Computed values

| compound | space group | case | experiment | method | remark | result |
|---|---|---|---|---|---|---|
| loss of one H atom from adsorbed CH₃NCH₂ to the surface, forming CH₃NCH* and H*, on Si-terminated TaSi₂(10-12) | - | - | - | harmonic transition-state theory on rev-vdW-DF2 | this method missed its lab check on barriers | decadic logarithm of the forward rate coefficient in s⁻¹ at 200 °C 6.0; decadic logarithm of the forward rate coefficient in s⁻¹ at 300 °C 7.2; decadic logarithm of the forward rate coefficient in s⁻¹ at 400 °C 8.1; log10 of the reverse reaction rate per site in s⁻¹ at unit coverages and 300 °C 6.5; log10 γ at 300 °C, γ = reaction probability per gas-surface collision 0.0 |
| Mo | Im-3m | (433) face, stepped surface with (211) terraces, unreconstructed | Mo (Im-3m): work function = 4.36 eV | DFT (PBEsol) | not checked against measurements | electron work function 4.02 eV |
| a-HfO₂ slab with 6.7 surface OH per nm² | - | reaction [C4H9S]* + MoCl5 → Cl* + [C4H9S]MoCl4 at a full inhibitor layer of butanethiol (bound by BuSH + OH* → C4H9S* + H2O; 3.3 per nm²), A = 1.19 nm² per cell | - | r²SCAN+rVV10 | not checked against measurements; one patch of a glass that a learned potential made; the separated products may be too high | reaction energy to the fully separated products, referenced to the separated reactants -0.79 eV |
| GaN(0001) with three OH and one H₂O per four surface Ga atoms (one adsorbate on each) | - | band of the bend of OH bonded to Ga (the lower in wavenumber of 2 such; 2 modes per cell), in-plane cell area of 1.0 nm² | - | DFT (PBEsol) | not checked against measurements; the slab has an unscreened polarization field; rough, from few k-points | total in-plane IR intensity per cell (both components added) 320 km/mol |
| the gas-phase reaction GaMe(OH)2 → GaMe(OH) + OH | - | - | - | a collision-limit estimate on PBE0-D3(BJ) | not checked against measurements | maximum possible log10 k∞ at 200 °C, k∞ in s⁻¹ -28.3; maximum possible log10 k∞ at 300 °C, k∞ in s⁻¹ -20.2; maximum possible log10 k∞ at 400 °C, k∞ in s⁻¹ -14.5 |
| 4H-SiC | - | nearest-neighbor V(C)–V(Si) pair, 4H polytype, charge +1, spin 3/2, on the hexagonal site of C and the hexagonal site of Si, about C3v symmetry, nucleus: Si with 4 C at 1.85 to 1.89 Å, 1.85 Å from the atom with the most spin, mean of 3 alike | - | r²SCAN on HSE06 geometries | a state with opposed spins is lower; not HSE06's ground state | local spin population from Voronoi analysis 0.004 electrons |
| gaseous MoCl2(PMe3)2 | - | name: dichlorobis(trimethylphosphine)molybdenum | - | ωB97M-V//ωB97X-D3(BJ) | a ground state's spin is unsure | Mo 4d component of the MO hosting the attached electron after geometry relaxation of the anion 67 %; Cl 3p component of the MO hosting the attached electron after geometry relaxation of the anion 10 %; P 3p component of the MO hosting the attached electron after geometry relaxation of the anion 6 %; C 2p component of the MO hosting the attached electron after geometry relaxation of the anion 5 %; weight of the relaxed anion's excess-electron orbital outside the span of the occupied free-atom shells 6 %; excess-electron orbital RMS radius (optimised anion) 1.9 angstrom |
| gas-phase reaction [CH3][N]1[SiH]2[N]([CH3])[C]12[CH3] → [CH3][N]1[SiH]2[N][C]12[CH3] + CH3 | - | - | - | ωB97M(2)//PBE0-D3(BJ) | - | ΔHr(T = 298 K) 282.8 kJ mol⁻¹ |